{"formula": "KLaRu₂O₆", "sg": "Amm2, No. 38", "xc": "PBEsol", "formation enthalpy [eV per atom]": -1.73}
{"formula": "pyrochlore La₂Zr₂O₇", "xc": "PBEsol", "electron effective mass m* [m₀]": 0.95}
{"formula": "Pt2HgTe3", "sg": "P-3m1", "xc": "MACE-MPA-0 (machine-learned potential)", "remark": "without LO-TO splitting", "highest Γ-point phonon frequency [1/cm]": 179}
{"formula": "CsBr", "sg": "P63/mmc", "xc": "WC", "bulk modulus B0 [GPa]": 11, "observed": "CsBr (Pm-3m): bulk modulus = 16.7 GPa"}